Simulation summary

formula & symmetry & case & theory & remark & result \\
\hline
Zr$_{4}$S$_{6}$SeTe & P3m1, #156 & - & PET-OMAD-S (machine-learned potential) & doubtful: it includes the strain energy of another functional's geometry & ΔH$_{f}$ -1.47 eV per atom \\
NaLi$_{2}$Ba$_{3}$SbBi$_{2}$ & Ima2, #46 & - & vdW-DF & doubtful: it includes the strain energy of another functional's geometry & energy relative to the Amm2 ordering 2.061 meV per atom \\
As$_{2}$SSe$_{2}$ & R$\bar{3}$m, #166 & P = 2 GPa & r²SCAN+D3(BJ) & - & a-axis lattice constant 3.682 Å; cell parameter along the c axis 26.83 Å; ρ 5.374 g/cm^3; average nearest-neighbor distance 2.603 Å; smallest first-neighbour distance of arsenic 2.586 Å; longest As–neighbour distance in the first coordination sphere 2.670 Å \\
Os2Fe4GaSn & Amm2 & +2.4% biaxial strain in the (010) plane & rVV10 & - & computed bandgap energy 0.00 eV \\
Co2CuPtRu2Si6 & Pm, no. 6 & - & DFT-PBEsol & - & average volume per atom 13.8 A^3/atom \\
Mg$_{2}$Ta$_{2}$O$_{7}$ & C2/m, #12 & - & DFT-PBEsol & - & average volume per atom 13.5 A^3/atom \\
Hf$_{4}$MnPd$_{3}$ & P4/mmm, #123 & keeping the Ti$_{4}$MnPd$_{3}$ lattice & BEEF-vdW & - & density of states within about 0.2 eV of the Fermi energy 0.745 states/eV per atom \\
chalcopyrite silver gallium ditelluride & - & (001) plane strained biaxially by +1.5%, remaining dimensions unchanged & MS-PBEl & - & effective mass of electrons 0.05 m_0 \\
MgTaPtAu & I$\bar{4}$m2, #119 & - & PET-OMat-S (machine-learned potential) & - & bulk modulus B$_{0}$ 125 GPa \\
Nb7Ir & R-3m & - & DFT-HSE06 & - & density of states within about 0.4 eV of the Fermi energy 0.680 states/eV per atom \\
tungsten(IV) selenide & R$\bar{3}$m, #166 & - & r²SCAN+rVV10 & - & density of states within about 0.2 eV of the Fermi energy 0.394 states/eV per atom \\
Cs2SnH5F & I4mm & - & DFT-PBEsol & - & computed bandgap energy 2.06 eV \\